Simulation summary

| formula | case | method | remark | XPS chemical shift of Ru 3d5/2 from the substrate component [eV] |
|---|---|---|---|---|
| bare RuAl(110) | surface Ru atom (bonded to 6 Al and 4 Ru, and to C and W of the adsorbate; 0.1 Å above the adsorbate-free surface's top heavy atom; one of 2 alike) beside reacted W(CO)6 (split into C4O4W (on Al and Ru) and 2 × CO (on Ru)), coverage 1.00 per nm² | PBEsol ΔSCF on r2SCAN+rVV10 geometries | its lab check passed, but had no case like this; other products may be lower | 0.45 |